DFT results

formula, symmetry, system, functional, remark, result
SiC, "P6₃mc, #186", "B_i at the 90° Si-core Shockley partial in the basal plane, 4H polytype, Burgers vector 1/3⟨1-100⟩, line along ⟨11-20⟩, glide plane (0001), core structure: glide set, with the single-period reconstruction, one defect per 12.3 Å of line", HSE06 on r2SCAN geometries, the same calculation in r2SCAN missed its lab check in Si, "defect–dislocation binding energy for q = +1, positive for attraction 2.95 eV; defect–dislocation binding energy for q = -1, positive for attraction 4.69 eV"
Si, "Fd-3m, #227", "undissociated screw dislocation with interstitial Ag at its core,, Burgers vector 1/2⟨110⟩, line along ⟨110⟩, core structure: glide set, reconstructed with a double period, one defect per 15.4 Å of line", dielectric-dependent r2SCAN hybrid on r2SCAN geometries, "the same calculation in r2SCAN missed its lab check; the clean core has a lower form, which was corrected for", "defect–dislocation binding energy for q = +1, positive for attraction 1.48 eV"